Task: estimate the PBEsol ΔSCF on r²SCAN+rVV10 geometries result for a surface Hf atom (bonded to 5 O and F, and to C of the adsorbate; 3.3 Å below the adsorbate-free surface's top heavy atom) beside intact adsorbed AlMe3 on non-crystalline HfO2 carrying 6.7 fluorine atoms per nm² of surface (coverage 0.84 × 10¹⁴ cm⁻²) (remark: its lab check passed, but had no case like this; one small patch, and a learned potential made the glass; the surface is metastable, as it has a lower form; less sure for a transition metal in a compound).
Answer: Hf 4f7/2 BE shift from the substrate signal 0.70 eV

Q: What does HSE06 ΔSCF on r²SCAN+rVV10 geometries give for a Hf atom (bonded to 3 N and 5 C) of intact adsorbed HfCp(NMe2)3 on hydroxylated (001) surface of anatase TiO2 with 4.7 terminal OH groups per nm² (coverage 0.78 × 10¹⁴ cm⁻²) (remark: not checked against measurements; the real surface's full reconstruction is left out; at best metastable, as a reacted form is lower; less sure for a transition metal in a compound)?
A: The hafnium 4f7/2 binding energy minus that of hafnium bonded to 3 nitrogen and 5 carbon atoms in gaseous HfCp(NMe2)3 is 0.74 eV.

Q: What does PBEsol ΔSCF on r²SCAN+rVV10 geometries give for a Hf atom (bonded to 4 O, and to 3 O of the surface) of intact adsorbed Hf(OiPr)4 on amorphous Al2O3 with 7.2 OH per nm² (coverage 0.45 per nm²) (remark: not checked against measurements; one small patch, and a learned potential made the glass; the surface is metastable, as it has a lower form; less sure for a transition metal in a compound)?
A: The core-level Hf 4f7/2 binding-energy shift (relative to Hf bonded to 4 O in gaseous Hf(OiPr)4) is -0.05 eV.

Q: What does RPBE ΔSCF on r²SCAN+rVV10 geometries give for a Hf atom (bonded to 4 N, and to 2 Al of the surface) of intact adsorbed Hf(NEtMe)4 on bare Al(111) (coverage 0.69 per nm²) (remark: not checked against measurements; less sure for a transition metal in a compound)?
A: The core-level Hf 4f7/2 binding-energy shift (relative to Hf bonded to 4 N in gaseous Hf(NEtMe)4, after adding the adsorbate-free surface's work function) is -0.19 eV.

Task: estimate the RPBE ΔSCF on r²SCAN+rVV10 geometries result for a Hf atom (bonded to 4 N, and to 2 Pd of the surface) of intact adsorbed Hf(NMe2)4 on bare Pd(111) (coverage 0.95 per nm²) (remark: not checked against measurements; less sure for a transition metal in a compound).
Answer: ΔBE(Hf 4f7/2) + Φ(adsorbate-free surface), relative to Hf coordinated to 4 N in gaseous Hf(NMe2)4 0.12 eV

Task: estimate the HSE06 ΔSCF on r²SCAN+rVV10 geometries result for a Hf atom (in C9H17HfN2; bonded to 2 N and 5 C, and to Ge of the surface) of reacted HfCp(NMe2)3 (split into C9H17HfN2 (on Ge) and C2H6N (on Si)) on bare Si0.5Ge0.5(100), with buckled dimers (p(2×2)) (coverage 0.82 per nm²) (remark: not checked against measurements; one random arrangement of the alloy; other products may be lower; less sure for a transition metal in a compound).
Answer: hafnium 4f7/2 binding energy minus that of hafnium bonded to 3 nitrogen and 5 carbon atoms in gaseous HfCp(NMe2)3 -0.02 eV

Task: estimate the PBEsol ΔSCF on r²SCAN+rVV10 geometries result for a Hf atom (in C7H17HfN2O2; bonded to 2 N and 2 O, and to 2 O of the surface) of the adsorbed product of the step O-Hf(NEtMe)3* + HCOOH → O-Hf(NEtMe)2(O2CH)* + HNEtMe (earlier: Hf(NEtMe)4 binds at O-H and loses NEtMe as HNEtMe) on α-cristobalite SiO2(101) with 4.9 single silanols per nm² (coverage 0.61 per nm²) (remark: not checked against measurements; the product may have lower forms; less sure for a transition metal in a compound).
Answer: shift in Hf 4f7/2 binding energy from that of Hf with 4 N nearest neighbours in Hf(NEtMe)4 vapour 1.65 eV

Task: estimate the r²SCAN ΔSCF on r²SCAN+rVV10 geometries result for a Hf atom (in C11H22HfN3; bonded to 3 N and 5 C, and to N of the surface) of reacted HfCp(NMe2)3 (split into C11H22HfN3 (on N and Si) and H (on N)) on clean β-Si3N4(0001) surface (coverage 0.67 × 10¹⁴ cm⁻²) (remark: not checked against measurements; the surface is metastable, as it has a lower form; other products may be lower; less sure for a transition metal in a compound).
Answer: hafnium 4f7/2 binding energy minus that of hafnium bonded to 3 nitrogen and 5 carbon atoms in gaseous HfCp(NMe2)3 1.69 eV, initial-state part of the Hf 4f7/2 shift (relative to Hf bonded to 3 N and 5 C in gaseous HfCp(NMe2)3) 2.81 eV and final-state (screening) part of the Hf 4f7/2 shift (relative to Hf bonded to 3 N and 5 C in gaseous HfCp(NMe2)3) -1.12 eV

Task: estimate the HSE06 ΔSCF on r²SCAN+rVV10 geometries result for a Hf atom (bonded to 4 Cl, and to O of the surface) of intact adsorbed HfCl4 on hydroxylated wurtzite ZnO(0001) (5.6 bridging OH/nm²) (coverage 0.92 × 10¹⁴ cm⁻²) (remark: not checked against measurements; the slab has an unscreened polarization field; a bond of the surface opens; less sure, as electrons probably drifted into a level that the hole pulls down; less sure for a transition metal in a compound).
Answer: XPS chemical shift of Hf 4f7/2 vs. Hf bonded to 4 Cl in HfCl4(g) -4.09 eV

Task: estimate the RPBE ΔSCF on r²SCAN+rVV10 geometries result for a Hf atom (bonded to 3 N, H and C, and to 3 Rh of the surface) of intact adsorbed HfCp(NMe2)3 on bare Rh(111) slab (coverage 1.01 × 10¹⁴ cm⁻²) (remark: not checked against measurements; partly dissociated, with a bond stretched by over 18%; less sure for a transition metal in a compound).
Answer: core-level Hf 4f7/2 binding-energy shift (relative to Hf bonded to 3 N and 5 C in gaseous HfCp(NMe2)3, after adding the adsorbate-free surface's work function) -0.05 eV

Task: estimate the r²SCAN ΔSCF on r²SCAN+rVV10 geometries result for a Hf atom (in Cl3Hf; bonded to 3 Cl, and to As of the surface) of the adsorbed product of the step HfCl4 → HfCl3* + Cl* on bare InAs(110) (coverage 0.64 per nm²) (remark: not checked against measurements; the product may have lower forms; less sure, as electrons probably drifted into a level that the hole pulls down; less sure for a transition metal in a compound).
Answer: XPS chemical shift of Hf 4f7/2 vs. Hf bonded to 4 Cl in HfCl4(g) -2.37 eV and final-state relaxation contribution to the Hf 4f7/2 chemical shift from hafnium bonded to 4 chlorine atoms in the free HfCl4 molecule -2.36 eV

Q: What does HSE06 ΔSCF on r²SCAN+rVV10 geometries give for a Hf atom (in C8H23HfN4; bonded to 4 N, and to C of the surface) of reacted Hf(NMe2)4 (split into C8H23HfN4 (on C) and H (on C)) on symmetrically dimerized bare diamond(100)(2×1) surface (coverage 0.99 × 10¹⁴ cm⁻²) (remark: not checked against measurements; other products may be lower; less sure for a transition metal in a compound)?
A: The ΔEb(Hf 4f7/2) with respect to Hf with 4 N nearest neighbors in gaseous Hf[N(CH3)2]4 is 0.39 eV.

Q: What does HSE06 ΔSCF on r²SCAN+rVV10 geometries give for a Hf atom (bonded to 4 N, and to O of the surface) of intact adsorbed Hf(NMe2)4 on hydroxyl-terminated MgO(111) with 13.1 bridging OH groups per square nanometer (coverage 1.09 × 10¹⁴ cm⁻²) (remark: not checked against measurements; less sure for a transition metal in a compound)?
A: The ΔEb(Hf 4f7/2) with respect to Hf with 4 N nearest neighbors in gaseous Hf[N(CH3)2]4 is -1.43 eV.

Task: estimate the RPBE ΔSCF on r²SCAN+rVV10 geometries result for a Hf atom (bonded to 4 N, and to 2 Ru of the surface) of intact adsorbed Hf(NEt2)4 on bare Ru(0001) slab (coverage 0.63 × 10¹⁴ cm⁻²) (remark: not checked against measurements; less sure for a transition metal in a compound).
Answer: core-level Hf 4f7/2 binding-energy shift (relative to Hf bonded to 4 N in gaseous Hf(NEt2)4, after adding the adsorbate-free surface's work function) 0.20 eV